DFT results

tetragonal Hf2Zr3N5 (I4/mmm) | PBE (remark: doubtful: it includes the strain energy of another functional's geometry) | formation energy per atom: -1.75 eV/atom
hexagonal LaCo3Si2 (P6/mmm) | SevenNet-l3i5 (machine-learned potential) | formation energy per atom: -0.66 eV/atom
orthorhombic Ru5CuAl6 (Cmmm) | PET-OMAD-S (machine-learned potential) | formation energy per atom: -0.63 eV/atom
hexagonal Mn2SbCd (P-6m2) | PBE | formation energy per atom: 0.31 eV/atom
orthorhombic Bi2FeAlO6 (Pmm2) | r²SCAN+rVV10 (remark: not the ground state; doubtful: it includes the strain energy of another functional's geometry) | formation energy per atom: -1.96 eV/atom
Li7TaO6 (R3) | LAK (remark: doubtful: it includes the strain energy of another functional's geometry) | formation energy per atom: -2.43 eV/atom
HfGe2SiO8 (Pm) | r2SCAN | formation energy per atom: -2.54 eV/atom
trigonal Zr2TiN3 (P-3m1) | r2SCAN | formation energy per atom: -1.90 eV/atom
tetragonal SrFeCO2 (P4/mmm), spin-polarized, FM | LDA (remark: doubtful: it includes the strain energy of another functional's geometry) | formation energy per atom: -1.02 eV/atom
orthorhombic BaSrNbZrO6 (Pmmm) | r2SCAN | formation energy per atom: -3.31 eV/atom
tetragonal NbSF2 (P4/mmm) | revPBE | formation energy per atom: -2.17 eV/atom
tetragonal MgPb2O3 (P4mm) | r2SCAN (remark: doubtful: it includes the strain energy of another functional's geometry) | formation energy per atom: -1.65 eV/atom
Ag2Ni3 (R-3m) | MACE-MPA-0 (machine-learned potential) | formation energy per atom: 0.22 eV/atom
orthorhombic tungsten trisulfide (Cmcm) | PBEsol | formation energy per atom: -0.04 eV/atom
monoclinic HfTiI8 (P2) | SevenNet-l3i5+D3(BJ) (machine-learned potential) | formation energy per atom: -1.14 eV/atom
monoclinic CrTi2ZrN4 (P2/m) | SCAN (remark: doubtful: it includes the strain energy of another functional's geometry) | formation energy per atom: -1.55 eV/atom